Calculated properties

According to HISS, an indium-site vacancy complexed with magnesium substituting for indium (VIn–MgIn) in cubic In2O3 (6-fold O-coordinated In site (mean distance 2.18 Å) and 6-fold O-coordinated In site (mean distance 2.19 Å), total magnetic moment 4 μB for q = +2 and 3 μB for q = +1) (remark: the same atoms are lower as another defect) has a mass-weighted lattice relaxation ΔQ between the +2 and +1 charge states of 3.14 amu^½ Å and a maximum atomic displacement between charge states +2 and +1 of 0.18 Å.
At the r2SCAN with HSE06 band edges level, selenium substituting for fluorine (SeF) in alpha-AlF3 in R-3c (remark: this method missed its lab check on levels) shows an E_ZPL (hole capture, initial charge -1) of 6.80 eV, a relaxation energy E_rel (hole capture, initial charge -1) of 1.45 eV, an average phonon energy for hole capture in charge state -1 of 67 meV, a lower bound on the electron–phonon coupling strength (Huang–Rhys S) for hole capture at defect charge -1 of 21.8, a classical hole capture barrier (q = -1) of 4.93 eV and a PL band width W(300 K) for hole capture by the -1 state of 0.79 eV.
According to rev-vdW-DF2, an ordered monolayer of the phosphonic acid C11H23O3P (R-PO(OH)2 → RPO3H* + ½ H2, R = undec-10-enyl) on clean nickel (111) surface (4.81 molecules/nm², 1 per cell) (remark: not checked against measurements) has an average reaction energy per adsorbate (uncoated surface and gas as reference, negative = favourable) of -2.28 eV, a SAM formation energy per area vs the unfunctionalized surface and gas-phase precursor (favorable when negative) of -11.0 eV/nm² and a WF of the uncoated surface of 5.36 eV.
According to HSE06-D3(BJ)//r2SCAN+rVV10, the reaction Ga* + 3 HCl(g) + NMe3(g) → Ga vacancy holding 3 H + GaCl3(NMe3)(g) at a top Ga atom (originally bonded to 3 O) on clean β-Ga2O3(010) surface (1.37 nm² supercell) (remark: not checked against measurements; the surface is metastable, as it has a lower form) has a ΔE_overall per atom removed of -5.66 eV.
At the DFT (PBEsol) level, perovskite BaZrO3 with 1 La for Ba and 1 N for O in 8 formula units (lowest arrangement found, stress-free, space group P1, pseudocubic axes a ≤ b ≤ c, single domain at 0 K and fixed strain) (remark: not checked against measurements; functionals disagree on whether it's polar; seems to include a switch that may be irreversible; the cell is polar, so this may be a frozen ferroelectric's response) shows a b-axis relative permittivity between −1 and +1 MV/cm of 71.4, an induced polarization along b at 1 MV/cm (stiffer sense) of 4.66 μC/cm², a dielectric energy density at 1 MV/cm applied in the less easily polarised sense of the b axis of 2.25 J/cm³, a P_ind along b at 1 MV/cm (softer field polarity) of 7.80 μC/cm² and a dielectric energy density at 1 MV/cm applied in the more easily polarised sense of the b axis of 2.89 J/cm³.
According to r2SCAN+rVV10, the reaction RuCp2 → Ru(C5H5)* + C5H5* (dissociative adsorption) on bare Ir(111) (1.02 nm² cell) (remark: not checked against measurements) has a pre-reaction adsorption energy, negative when bound of -0.96 eV.
At the TASK level, an N dangling bond (backed by two Si and one Ga) with added F near the interface of Si3N4 on the polar faces of GaN (1.1 Å into the amorphous Si3N4 from interface 1, the Ga face, (0001), of GaN against Si3N4) (remark: one site in one model; a lower structure may be missing; the passivant doesn't stay bonded at the defect; the defect moves or rebonds away from this site; the same calculation in HSE06 missed its lab check) shows a defect transition level (-1/-2) above EV of GaN of 1.12 eV.
At the r2SCAN+rVV10 level, wurtzite GaN with 4.17% Sr and 4.17% Ge on the cation sublattice (0 GPa, Ga44Sr2Ge2N48 quasirandom supercell, single configuration, one polar domain) shows an e33^clamped-ion of -0.85 C m⁻², an ion-relaxation contribution to e33 of 1.62 C m⁻² and a clamped-ion C33 of 439 GPa.
According to rev-vdW-DF2, the reaction AlH(CH3)* → AlH* + CH3* on Al-terminated NiAl(100) has a transition-state Al–C bond length for the bond being broken of 3.27 Å, a magnitude of the imaginary vibrational wavenumber at the saddle point, slab kept rigid of 64 1/cm and a zero-point vibrational energy correction to the forward reaction barrier of -0.05 eV.
At the r2SCAN ΔSCF on r2SCAN+rVV10 geometries level, a surface N atom (bonded to 3 Ti, and to Si of the adsorbate; 0.1 Å above the adsorbate-free surface's top heavy atom) beside the adsorbed product of the step N-H* + SiH2Cl2 → N-SiH2Cl* + HCl on TiN(111), with a full layer of NH in the places of the next N (coverage 1.08 per nm²) (remark: its lab check passed, but had no case like this; an idealized termination; the product may have lower forms) shows a N 1s core-level binding energy (CLBE, Fermi-level reference, aligned to one measured peak) of 396.59 eV, a N 1s binding energy shift relative to the substrate peak of -0.63 eV, a N 1s XPS shift due to initial-state effects, measured from the substrate's own peak of -1.09 eV and a final-state term of ΔEB(N 1s) relative to the substrate peak of 0.46 eV.
At the binary-encounter-Bethe (BEB) theory on G0W0 levels//ωB97X-D3(BJ) level, gaseous Si(SiH3)Cl2 (name: dichloro(silyl)silicon) (remark: not checked against measurements) shows a Maxwellian-averaged ionization rate coefficient at an electron temperature of 2 eV of 4.3e-16 m³/s, a Maxwellian-averaged ionization rate coefficient at an electron temperature of 3 eV of 3.5e-15 m³/s, a Maxwellian-averaged ionization rate coefficient at an electron temperature of 5 eV of 2.2e-14 m³/s and a Maxwellian-averaged ionization rate coefficient at an electron temperature of 10 eV of 1.1e-13 m³/s.
According to B3LYP-D4/C-PCM, the aqueous cleavage of the Si-O bond of Si(OH)3-OB(OH)3⁻ (a cluster model of borosilicate glass) by HO2⁻ (keeping its O-O bond) (3 further explicit waters, etchant at 1 mol/L, associative path) (remark: this method missed its lab check; continuum solvation is poor at so high a charge) has a ΔG at 25 °C from the lower to the upper of the two points defining the ωB97M-V barrier of 69.6 kJ mol⁻¹.
According to DFT (r2SCAN), an isolated [001] nanowire with a diameter of 0.43 nm, made of Pd1 Si1 in Pnma (6-atom Pd3Si3 repeat unit) has a fraction of bulk bonds broken in the ideal cut (bond cutoff 2.93 Å) of 59 % and a fraction of undercoordinated atoms in the ideal bulk-cut structure of 100 %.
At the TASK on r2SCAN geometries level, F-43m AlP containing 3.8×10²⁰ cm⁻³ of C_Al defects (1.56% of Al sites) (periodically repeated neutral dopants, lattice constants fixed at the undoped r2SCAN values, no SOC) (remark: not checked against measurements) shows a magnetic moment per dopant atom of 0.94 Bohr magnetons, a spin magnetic moment at the C site of 0.14 Bohr magnetons and a spin magnetic moment on the atoms coordinating C of 0.17 Bohr magnetons.
At the DFT (r2SCAN) level, an O atom (bonded to 1 In and 3 Ga; to 1 In and 2 Ga without the defect; 3.49 Å from the defect) at an O vacancy (charge +2; the missing O was bonded to 2 In and 2 Ga; nearest metals Ga at 2.3 Å, In at 2.3 Å, Ga at 2.4 Å, In at 2.6 Å and Ga at 3.4 Å) in a-In-Ga-O (cation ratio In:Ga = 3:1) (remark: such values missed their lab check; a learned potential made the glass; includes a lasting rearrangement of the glass) shows a C_Q(¹⁷O) of 3.38 MHz and an asymmetry parameter of the nuclear quadrupole interaction of 0.63.
At the hybrid DFT (HSE06) level, a Ga vacancy near the interface of Al2O3 on Ga-terminated GaAs(001) (9.0 Å into the GaAs from interface 2, the lower cation-terminated (001) face of GaAs against Al2O3, at a site bonded to 4 As) (remark: one site in one model; the defect moves or rebonds away from this site) shows a spin-only total magnetic moment of the supercell, charge state 0 of 1 Bohr magnetons, a d_min(As–As) across the vacancy, q = 0 of 2.48 Å and a largest Hirshfeld atomic magnetic moment, on Ga, in charge state 0 of 0.31 Bohr magnetons.
At the LDA on r2SCAN+rVV10 geometries level, a freestanding (001)-oriented ZrO2 thin film 6 cation layers thick, cut from the ferroelectric orthorhombic Pca2_1 phase (c as polar axis, positive polar surface functionalized with NH2⁻ and negative one with H⁺, areal density 1 per 27 Å² each) (remark: not checked against measurements; rough, as the bare film leaves this phase) shows a reaction energy ΔE per +/− charge pair deposited on the surfaces of the adsorbate-free slab, with NH3 as reactant (negative if downhill) of -0.912 eV.
According to DFT (r2SCAN), one F atom replacing one O atom in amorphous In-Ga-Zn oxide (In:Ga:Zn atomic ratio 4:2:3) (O site originally coordinated by Ga (1.80 Å), Zn (1.89 Å) and In (2.14 Å)) (remark: a learned potential made the glass; not checked against measurements; one site in one model) has a Fermi level, counted upwards from the conduction band minimum, at which the ion takes two electrons and parts into a neutral O vacancy and a distant ion (charge +1) of 0.71 eV.
At the DFT (r2SCAN) level, ZnO:As (P6₃mc) with [As] = 5.9×10²⁰ cm⁻³ (1.39% of Zn sites) (periodic neutral doping, host r2SCAN lattice, single mirror plane at the site, without spin-orbit coupling) (remark: the same calculation in HSE06 missed its lab check; another form is close in energy, and other methods may prefer it) shows a rigid-band blue shift of the absorption edge of the undoped host at the same electron density of 0.956 eV, a m*e,opt of the undoped host in the RBA at matched carrier density of 0.395 mₑ and an unscreened plasmon energy of the undoped host at matched electron density in the rigid-band approximation (RBA) of 1.43 eV.
According to DD-PBE0 on HSE06 geometries, Ni on Hf's site in HfSiO4 in I41/amd (charge -2, spin 1, about C2v symmetry, nucleus: Si with 4 O at 1.61 to 1.63 Å, 2.71 Å from the atom with the most spin) has a N↑ − N↓ in the atom's Voronoi cell of 0.001 electrons.
According to hybrid DFT (HSE06), lithium substituting for magnesium (LiMg) in B1 MgO (charge 0, spin 1/2, about C4v symmetry, nucleus: Mg with 6 O at 2.06 to 2.14 Å, 2.14 Å from the atom with the most spin, mean of 4 alike) (remark: HSE06, which gave the structure, may spread the hole too far) has a ²⁵Mg NQCC of 2.88 MHz, a nuclear quadrupole coupling asymmetry η of 0.45, a N↑ − N↓ in the atom's Voronoi cell of -0.006 electrons, an atomic s spin population ρs (PAW sphere) of -0.001 electrons, a l = 1 component of the spin population in the atom's PAW sphere of -0.001 electrons and an atomic d spin population ρd (PAW sphere) of -0.001 electrons.
At the r2SCAN+rVV10 level, a WSe2 6-layer with stacking sequence AbA/BcB/AbA/CaC/AbA/BcB (stacking order: bottom → top, anions: uppercase) (remark: not checked against measurements) shows a proportion of the conduction-band-edge state localised in layer 5 from the bottom of 20 % and a proportion of the conduction-band-edge state localised in layer 6 from the bottom of 5 %.
According to HSE06-D3(BJ)//r2SCAN+rVV10, the etch step (*N)2(*NH)SiH + HF(g) + HF(g) → (*N)2SiHF···*NH2 + HF(g) (HF adding across the Si-N back bond (to *NH), with a second HF as the proton's relay) on β-Si3N4(0001) with 6.0 Si-H and 6.0 NH per nm² (1.50 nm² cell) (remark: r2SCAN+rVV10 missed its lab check on barriers) has an activation energy from the adsorbed state of 0.66 eV, a barrier height relative to the separated reactants of -0.29 eV, a reverse activation barrier with respect to the adsorbed final state of 0.12 eV and an effective barrier (largest energy rise from an earlier to a later state along the pathway, including desorption) of 1.03 eV.
At the DFT (r2SCAN) level, an O atom (bonded to 2 In and 2 Zn; 3.27 Å from the defect) at an O vacancy with one H 3.6 Å away (charge -1; as H on metal; the missing O was bonded to 2 In and 1 Zn; the metals nearest to the vacant site are In at 1.6 Å, In at 2.1 Å, In at 2.2 Å, Zn at 2.6 Å and Zn at 3.1 Å) in amorphous oxide with a metal composition of In:Ga:Zn = 3:1:1 (remark: not checked against measurements; a learned potential made the glass; it may ionize in a larger cell; metals trap two of the electrons, and in HSE06 such forms are almost never as stable as charge +1; without the cell's charged background, about 0.2 eV higher per unit of positive charge; with the core hole its sign may differ) shows an O 1s binding energy shift in the initial-state approximation, relative to the O mean in the pristine film of -0.23 eV and an O 1s binding energy shift without final-state effects, relative to the same atom in the absence of the defect of -0.09 eV.
According to HISS, magnesium substituting for silicon complexed with magnesium substituting for silicon (MgSi–MgSi) in 4H-SiC (h and k Si sites, moment 3 μB for q = -1 and 2 μB for q = -2, metastable structure for q = -2) (remark: the spin is unsure; the pair isn't bound at some charges; such values missed their lab check) has a photon energy of vertical emission on electron capture at charge -1, if radiative of 1.80 eV, a vertical optical ionization energy, electron to the conduction band, initial charge state -2 of 2.78 eV, a classical (Franck-Condon) emission energy for radiative hole capture at charge -2 of 0.90 eV and an optical ionization energy (vertical) for hole detrapping from charge -1 of 1.89 eV.
According to DD-r2SCAN, nitrogen substituting for oxygen (NO) in rhombohedral LaAlO3 (total magnetic moment 1 μB for q = +2 and 2 μB for q = +1, metastable configuration at q = +1) (remark: one charge is never the lowest (negative U)) has a mass-weighted lattice relaxation ΔQ between the +2 and +1 charge states of 4.90 amu^½ Å and a maximum atomic displacement between charge states +2 and +1 of 0.42 Å.
At the HSE06 + a hydrogenic model with r2SCAN's band mass level, interstitial Mg in zinc-blende CdTe in F-43m (remark: a lower state may be missing; spin-orbit coupling matters here, and is left out; this method missed its lab check) shows a trap level Et − Ev (2+/+) of 1.52 eV, a trap depth Ec − Et (2+/+) of 0.05 eV, a trap level Et − Ev (+/0) of 1.56 eV and a donor ionization energy (+/0) of 0.01 eV.
At the vdW-DF2 level, ZrCp(NMe₂)₃ on the bare (0001) face of Ru (adsorbed as the whole molecule, 0.99 per square nanometre) (remark: partly dissociated, with a bond stretched by over 18%) shows a shortest bond length between an Zr atom of the adsorbate and an Ru atom of the surface of 2.82 Å.
According to rev-vdW-DF2//r2SCAN+rVV10, the removal of one surface atom as RhI3(g) on initially bare Rh(100), after adsorbing 3.5 I per nm² (1.15 nm² cell) (remark: not checked against measurements; an upper bound; r2SCAN+rVV10's magnetism here may be an artefact) has an energy of removal at the most favourable site found, using surface ligands where any are needed of 9.65 eV.
According to LAK on r2SCAN geometries, a Zn atom (bonded to 4 O; 3.15 Å from the defect) at an O vacancy (charge 0; the missing O was bonded to 1 Ga and 2 Zn; nearest metals Ga at 1.5 Å, Zn at 1.7 Å, Zn at 2.2 Å, Zn at 3.1 Å and Zn at 3.2 Å) in amorphous oxide with a metal composition of In:Ga:Zn = 1:1:4 (remark: such values missed their lab check; a learned potential made the glass) has a C_Q(⁶⁷Zn) of 45.5 MHz.
According to transition-state theory on RPBE with PBEsol's prefactor, one adsorbed silver atom at a step with a triangular microfacet (B type) on the (111) surface of platinum (remark: the same calculation in r2SCAN+rVV10 missed its lab check on barriers; the program warned about an electronic state; only a scale, as the barrier is under 3 kT) has a per-path rate constant for adatom hopping on the terrace at 100 °C of 9.4e+10 s⁻¹, a per-path rate constant for adatom hopping on the terrace at 250 °C of 2.1e+11 s⁻¹ and a per-path rate constant for adatom hopping on the terrace at 400 °C of 3.2e+11 s⁻¹.
At the RPBE on r2SCAN geometries level, an Zr atom inserted into amorphous Ru80P20 (geometry-optimized from the largest cavities, site average) (remark: not checked against measurements; a learned potential made the glass; other atoms move most in some hops) shows an E_sol(TS) of the lowest-barrier hop, ref. bulk Zr of 1.09 eV.